compound & symmetry & system & method & remark & result & expt. \\
\hline
CdHgTe$_5$Zn$_3$ & Cm & +3% uniaxial deformation along [001], cell otherwise fixed & PBE+D4 & - & directional harmonic mean hole mass ⟨1/m$_h$*⟩⁻¹ 0.096 m0; E$_{strained}$ − E$_{unstrained}$ 5.206 meV per atom; tension-positive uniaxial stress 1.763 GPa & - \\
BaHf$_2$O$_6$Pb & P4/mmm & (001) in-plane biaxial strain of -1% & DFT (PBE) & doubtful & directional harmonic mean hole mass ⟨1/m$_h$*⟩⁻¹ 1.493 m0 & - \\
MgCd2SnO4 & Amm2 & -2% uniaxial strain along [010] & optB86b-vdW & - & directional harmonic mean hole mass ⟨1/m$_h$*⟩⁻¹ 0.569 m0 & - \\
CsPt$_3$RbS$_4$ & Cmcm & - & DFT (PBEsol) & - & directional harmonic mean hole mass ⟨1/m$_h$*⟩⁻¹ 1.135 m0; relative energy E$_{rel}$ (reference: Fmm2 ordering) 0.225 meV per atom & - \\
Sc2Ge2Te5 & P-3m1 & - & LDA (VWN) & - & directional harmonic mean hole mass ⟨1/m$_h$*⟩⁻¹ 0.789 m0 & - \\
AlBGa$_2$N$_4$ & P3m1 & - & DFT (PBEsol) & - & directional harmonic mean hole mass ⟨1/m$_h$*⟩⁻¹ 0.610 m0 & - \\
Zn2SnSiO6 & R3 & - & DFT (PBE) & - & directional harmonic mean hole mass ⟨1/m$_h$*⟩⁻¹ 2.165 m0 & - \\
ordered Sr$_{0.5}$Ca$_{0.5}$O & R$\bar{3}$m & +2.4% uniaxial deformation along [0001], cell otherwise fixed & DFT (r2SCAN) & - & directional harmonic mean hole mass ⟨1/m$_h$*⟩⁻¹ 0.913 m0; E$_{strained}$ − E$_{unstrained}$ 5.364 meV per atom; tension-positive uniaxial stress 4.611 GPa & - \\
ordered MoS$_{1.5}$Se$_{0.5}$ & P3m1 & +3% equibiaxial strain in (0001), other strain components zero & LAK & - & directional harmonic mean hole mass ⟨1/m$_h$*⟩⁻¹ 0.658 m0 & - \\
ordered W$_{0.75}$Mo$_{0.25}$S$_2$ & Imm2 & - & PBE+D3(BJ) & - & directional harmonic mean hole mass ⟨1/m$_h$*⟩⁻¹ 0.659 m0 & - \\
ordered Ge$_{0.75}$Si$_{0.25}$ & R$\bar{3}$m & (0001) in-plane biaxial strain of +0.5% & DFT (PBE) & doubtful: the gap is so narrow that the bands may be inverted & directional harmonic mean hole mass ⟨1/m$_h$*⟩⁻¹ 0.043 m0 & - \\
LiNbO3 & C2/m & +0.5% biaxial strain in the (001) plane & DFT (PBE) & - & directional harmonic mean hole mass ⟨1/m$_h$*⟩⁻¹ 1.524 m0 & - \\
ordered GaSe$_{0.25}$S$_{0.75}$ & P3m1 & - & PBE+D3(BJ) & - & directional harmonic mean hole mass ⟨1/m$_h$*⟩⁻¹ 0.359 m0 & - \\
ordered AlSe$_{0.5}$S$_{0.5}$ & P$\bar{6}$m2 & - & DFT (LDA) & - & directional harmonic mean hole mass ⟨1/m$_h$*⟩⁻¹ 0.478 m0 & - \\
MoO$_9$W$_2$ & Cmmm & uniaxially strained by -0.8% along [001] & DFT (PBE) & doubtful: the gap is so narrow that the bands may be inverted & directional harmonic mean hole mass ⟨1/m$_h$*⟩⁻¹ 1.889 m0 & - \\
CdCs$_2$O$_6$Se$_2$ & R$\bar{3}$m & - & DFT (r2SCAN) & doubtful & directional harmonic mean hole mass ⟨1/m$_h$*⟩⁻¹ 6.453 m0 & - \\
NbO$_6$Pb$_2$Sc & Pmm2 & (010) in-plane biaxial strain of -3% & mBJ & - & directional harmonic mean hole mass ⟨1/m$_h$*⟩⁻¹ 0.569 m0 & - \\
Si$_{11}$Sn & C2 & - & DFT (r2SCAN) & - & directional harmonic mean hole mass ⟨1/m$_h$*⟩⁻¹ 0.210 m0 & - \\
21R-SiC & R3m & +1.5% uniaxial strain along [0001] & DFT (PBE) & - & directional harmonic mean hole mass ⟨1/m$_h$*⟩⁻¹ 0.687 m0; E$_{strained}$ − E$_{unstrained}$ 3.742 meV per atom; tension-positive uniaxial stress 7.634 GPa & unstrained SiC (phase not stated): hole mass = 1 m_e (mean value) \\
O$_6$SnSr$_2$Zr & P4/mmm & - & PW91 & doubtful & directional harmonic mean hole mass ⟨1/m$_h$*⟩⁻¹ 1.348 m0 & - \\
LiAgF2 & R-3m & -3% uniaxial strain along [1-100], other dimensions held & PBE+D3(BJ) & doubtful & directional harmonic mean hole mass ⟨1/m$_h$*⟩⁻¹ 1.099 m0 & - \\
H$_6$Li$_2$MgZn & Fm$\bar{3}$m & - & DFT (PBEsol) & - & directional harmonic mean hole mass ⟨1/m$_h$*⟩⁻¹ 0.515 m0 & - \\
Cs$_6$Se$_6$SnZn & Cm & - & DFT (PBEsol) & doubtful & directional harmonic mean hole mass ⟨1/m$_h$*⟩⁻¹ 5.138 m0 & - \\
ordered SnS$_{1.5}$Se$_{0.5}$ & Pm & - & DFT (LDA) & doubtful & directional harmonic mean hole mass ⟨1/m$_h$*⟩⁻¹ 0.695 m0 & - \\